We ran B2GP-PLYP-D3(BJ)//ωB97X-D3(BJ) on the gas-phase fragmentation of Co(NH2) into atomic cobalt and NH2 (remark: not checked against measurements) and found that its bond dissociation energy (BDE) at 0 K is 2.30 eV.
When the gas-phase dissociation α-terpinene → C7H9 (SMILES CC1=CC=[C]CC1) + iPr (parent molecule: 1-isopropyl-4-methyl-1,3-cyclohexadiene) is calculated with r²SCAN-D4//ωB97X-D3(BJ) (remark: not checked against measurements), the bond dissociation energy (BDE) at 0 K is 3.82 eV.
We ran r²SCAN-D4//ωB97X-D3(BJ) on the gas-phase bond fission of (CF3)2CO yielding CF3C(O)CF2 + F (parent molecule: hexafluoroacetone) (remark: not checked against measurements) and found that its bond dissociation energy (BDE) at 0 K is 4.49 eV.
We ran CCSD(T)//ωB97X-D3(BJ) on the gas-phase dissociation GaMe(OEt) → Ga(OEt) + CH3 (remark: not checked against measurements) and found that its bond dissociation energy (BDE) at 0 K is 0.87 eV.
We ran r²SCAN-D4//ωB97X-D3(BJ) on the gas-phase dissociation NEt2 → CH3CH2NCH2 + CH3 (parent molecule: diethylaminyl radical) (remark: not checked against measurements) and found that its bond dissociation energy (BDE) at 0 K is 1.06 eV.
We ran r²SCAN-D4//ωB97X-D3(BJ) on the gas-phase dissociation Ni(CO)2(thf) → Ni(CO)2 + THF (thf: tetrahydrofuran) (remark: not checked against measurements) and found that its bond dissociation energy (BDE) at 0 K is 0.96 eV.
When the gas-phase dissociation ZnMe(OtBu) → ZnMe + OtBu is calculated with ωB97M-V//ωB97X-D3(BJ) (remark: not checked against measurements), the bond dissociation energy (BDE) at 0 K is 3.83 eV.
We ran r²SCAN-D4//ωB97X-D3(BJ) on the gas-phase dissociation Se(vinyl)Cl → SeCl + C2H3 (remark: not checked against measurements) and found that its bond dissociation energy (BDE) at 0 K is 2.90 eV.
When the dissociation of gaseous Si(CF3)Cl into SiCl and CF3 is calculated with ωB97M-V//ωB97X-D3(BJ) (remark: not checked against measurements), the bond dissociation energy (BDE) at 0 K is 3.05 eV.
When the gas-phase bond fission of WF4Cl yielding WF3Cl + F is calculated with ωB97M-V//ωB97X-D3(BJ) (remark: not checked against measurements; a ground state's spin is unsure), the bond dissociation energy (BDE) at 0 K is 4.78 eV.
We ran ωB97M-V//ωB97X-D3(BJ) on the gas-phase bond fission of OsF3 yielding OsF2 + F (remark: not checked against measurements) and found that its bond dissociation energy (BDE) at 0 K is 3.80 eV.
We ran ωB97M-V//ωB97X-D3(BJ) on the gas-phase bond fission of CFI2 yielding CI2 + F (remark: not checked against measurements) and found that its bond dissociation energy (BDE) at 0 K is 4.38 eV.
We ran PBE0-D3(BJ)//ωB97X-D3(BJ) on the gas-phase bond fission of NiClBr yielding NiBr + Cl (remark: not checked against measurements) and found that its bond dissociation energy (BDE) at 0 K is 3.81 eV.
When the gas-phase bond fission of AsOI2 yielding AsI2 + O is calculated with ωB97M-V//ωB97X-D3(BJ) (remark: not checked against measurements), the bond dissociation energy (BDE) at 0 K is 3.35 eV.
We ran B2GP-PLYP-D3(BJ)//ωB97X-D3(BJ) on the gas-phase dissociation GaPhCl2 → GaCl2 + Ph (remark: not checked against measurements) and found that its bond dissociation energy (BDE) at 0 K is 3.77 eV.
When the gas-phase bond fission of MoF6 yielding MoF5 + F is calculated with PBE0-D3(BJ)//ωB97X-D3(BJ) (remark: not checked against measurements), the bond dissociation energy (BDE) at 0 K is 3.60 eV.
We ran PBE0-D3(BJ)//ωB97X-D3(BJ) on the gas-phase bond fission of SiCl2Br2 yielding SiClBr2 + Cl (remark: not checked against measurements) and found that its bond dissociation energy (BDE) at 0 K is 4.43 eV.
We ran r²SCAN-D4//ωB97X-D3(BJ) on the gas-phase fragmentation of Ta(SH) into atomic tantalum and SH (remark: not checked against measurements; a ground state's spin is unsure; an atom's spin-orbit lowering may be too small) and found that its bond dissociation energy (BDE) at 0 K is 3.62 eV.
We ran ωB97M-V//ωB97X-D3(BJ) on the gas-phase bond fission of SeO(OH) yielding Se(OH) + O (remark: not checked against measurements) and found that its bond dissociation energy (BDE) at 0 K is 4.04 eV.
We ran PBE0-D3(BJ)//ωB97X-D3(BJ) on the gas-phase dissociation ZnMe(iBu) → Zn(iBu) + CH3 (remark: not checked against measurements) and found that its bond dissociation energy (BDE) at 0 K is 2.99 eV.
We ran CCSD(T)//ωB97X-D3(BJ) on the gas-phase dissociation pyrazole → C3H3N2 (SMILES C1=C[N]N=C1) + H (remark: not checked against measurements) and found that its bond dissociation energy (BDE) at 0 K is 4.62 eV.
When the dissociation of gaseous GaH3(PH3) into GaH3 and PH3 is calculated with B2GP-PLYP-D3(BJ)//ωB97X-D3(BJ) (remark: not checked against measurements), the bond dissociation energy (BDE) at 0 K is 0.52 eV.
We ran ωB97M-V//ωB97X-D3(BJ) on the gas-phase dissociation W(OMe)4 → W(OMe)3 + OCH3 (remark: not checked against measurements) and found that its bond dissociation energy (BDE) at 0 K is 4.06 eV.
We ran ωB97M-V//ωB97X-D3(BJ) on the gas-phase bond fission of MoCl(OH) yielding Mo(OH) + Cl (remark: not checked against measurements) and found that its bond dissociation energy (BDE) at 0 K is 4.26 eV.